Calculations on La on Ga's site in wurtzite GaN (space group P63mc) (charge +1, 1 unpaired electron, no free-carrier scattering, averaged over directions) with PBEsol (partly with r²SCAN force constants) + T-matrix and Boltzmann transport (remark: the same calculation in r2SCAN missed its lab check on dopants that give free carriers; the defect's scattering is probably a little low; leaves out scattering by the defect's spin or reorientation; rough, as its electronic state depends on the k-points; sensitive to a small gap between the defect's levels) yield a κ_L at 300 K with 1 × 10¹⁷ defects/cm³ of 222 W/m·K, a κ_L at 300 K with 1 × 10¹⁸ defects/cm³ of 208 W/m·K, a lattice thermal conductivity κ_l (300 K, 1e19 defects/cm³) of 158 W/m·K and a k_ph (300 K, defect conc. 1e20 cm⁻³) of 71.5 W/m·K.
Calculations on Al(CH3)Cl2(a) → AlCl2(a) + CH3(a) at the Al-terminated NiAl(100) surface with RPBE//rev-vdW-DF2 yield an activation energy (E_a) relative to the adsorbed reactant state of 0.64 eV and an E_TS relative to the gas-phase reactant of -1.07 eV.
With LAK on r²SCAN geometries, we obtain for a Zn atom (bonded to 4 O; 3.52 Å from the defect) at an O vacancy with one H 2.2 Å away (charge -1; as H on metal; the missing O was bonded to 2 In and 2 Ga; the metals nearest to the vacant site are In at 1.5 Å, Zn at 1.7 Å, In at 2.3 Å, Ga at 2.8 Å and Ga at 3.7 Å) in amorphous mixed oxide of indium, gallium and zinc in the atomic proportions 4:2:3 (remark: such values missed their lab check; a learned potential made the glass; metals trap two of the electrons, and in HSE06 such forms are almost never as stable as charge +1) a nuclear quadrupole coupling constant C_Q of ⁶⁷Zn of -22.1 MHz.
Calculations on an extra Sb atom in amorphous TaB2 (relaxed from the largest voids, mean over sites) with r2SCAN (remark: not checked against measurements; a learned potential made the glass) yield a solution energy referenced to bulk Sb of 3.90 eV.
With PBEsol on HSE06 geometries, we obtain for a complex of substitutional Nb on the Hf site and substitutional Sr on the Hf site in monoclinic hafnium dioxide (q = 0, S = 1/2, approximately C1 symmetry) (remark: this charge is never the stable one) a spin population summed over all Hf atoms of -0.01 electrons, a spin population summed over all Nb atoms of 0.00 electrons, a spin population summed over all O atoms of 1.00 electrons and a spin population summed over all Sr atoms of 0.02 electrons.
With PBE0-D3(BJ) on r²SCAN+rVV10 geometries, we obtain for the reaction Si-C + H2S → Si-SH + H-C of one molecule with one Si-C bond in hydrogenated amorphous SiC with 42 atomic percent hydrogen (simulated as Si40C44H60) (at a representative 1.88 Å Si–C bond, with the attacked Si coordinated by 4 C, and the leaving C by 2 H and 2 Si at 107°, 108° and 111° to that bond) (remark: not checked against measurements; the glass is a bond-switching model) a ΔE(free molecule + empty glass → pre-reaction complex) of -0.32 eV.
Calculations on an H that isn't a hydroxyl's at an O vacancy holding one H (charge 0; with one electron trapped on metals) in amorphous In-Zn mixed oxide with a molar In-to-Zn ratio of 1:1 with HSE06 on r²SCAN geometries (remark: not checked against measurements; a learned potential made the glass; such forms are almost never the stable ones; some sites may ionize in a larger cell; some sites have a separate and much higher structure than the next lower charge's) yield a ⟨a_iso(¹H)⟩ over 6 sites of 65 MHz, a lowest isotropic hyperfine constant of ¹H across 6 sites of 16 MHz, a maximum isotropic ¹H hyperfine coupling constant over 6 sites of 229 MHz and a spread (1 s.d.) of the isotropic hyperfine constant a_iso of ¹H among 6 sites of 81 MHz.
Calculations on a complex of substitutional Pt and substitutional Te in elemental silicon (Si) (charge +2, atom: Si with 3 Si at 2.33 to 2.35 Å and 1 Te at 2.59 Å, 2.6 Å from the defect) with PBEsol ΔSCF on r²SCAN geometries (remark: such values missed their lab check; one k-point can split like atoms by about 0.3 eV; the frozen core may make Si's shifts 10 to 20% too large) yield a Si 2p BE shift vs. pristine crystal of 0.99 eV.
Calculations on the third TS of the aqueous Ge(OH)3-OGe(OH)3 + HF reaction (Ge-O bond-breaking pathway, cluster model of GeO2) (1 further explicit water, etchant at 1 mol/L, associative path; at this point: 2 H transfers) with ωB97M-V/SMD//B3LYP-D4 yield a Wiberg index of the scissile Ge–O bond to the leaving group of 0.56, a partial charge on the central Ge from IAO population analysis of 1.78 e and an IAO charge on the leaving O of -0.95 e.
Calculations on a complex of substitutional La on the Al site and the Cu interstitial in alpha-aluminium oxide (charge +3, spin 1, about C1 symmetry, nucleus: O with 4 Al at 1.90 to 2.13 Å and 1 Cu at 1.92 Å, 1.92 Å from the atom with the most spin) with HSE06 yield a principal component of A(¹⁷O) with the smallest absolute value of -4.42 MHz, a principal component of A(¹⁷O) with the second-largest magnitude of -4.52 MHz, a ¹⁷O HFC principal value A_ii (greatest in magnitude) of -49.9 MHz and a core spin-polarisation contribution to A_iso(¹⁷O) of 11.9 MHz.
Calculations on scandium trialuminide (Al3Sc) (space group Pm-3m) (L1₂, sheared along [001] on (110), normal and other shear stresses relaxed) with r2SCAN yield a τ_true(γ = 21%) of 13.9 GPa.
With HSE06 ΔSCF on r²SCAN+rVV10 geometries, we obtain for an O atom (in C10H10O3Y; bonded to O and C; one of 2 alike) of the adsorbed product of the step O-Y(C5H5)2* + O3 → O-Y(C5H5)(C5H5O3)* (earlier: YCp3 binds at O-H and loses Cp as CpH) on α-cristobalite SiO2(101) with 4.9 single silanols per nm² (coverage 0.61 per nm²) (remark: not checked against measurements; the product may have lower forms; less sure, as electrons probably drifted into a level that the hole pulls down) an O 1s core-electron binding energy shift (ΔCEBE) relative to O bound to O in an isolated O3 molecule of -2.81 eV.